gallium arsenide, (V_{As} + Si_{Ga}) complex, charge +1, spin 1/2, about Cs symmetry, nucleus: As with 4 Ga at 2.44 to 2.50 Å, 6.13 Å from the atom with the most spin, mean of 2 alike | r²SCAN on HSE06 geometries (remark: this charge is never the stable one; the isotropic part lacks core polarization; in a test radical the isotropic part was over 25% off the all-electron value) | Fermi contact hyperfine constant of ⁷⁵As 70.5 MHz | ⁷⁵As dipolar hyperfine coupling A_dip (A∥ = A_iso + 2A_dip) 11.3 MHz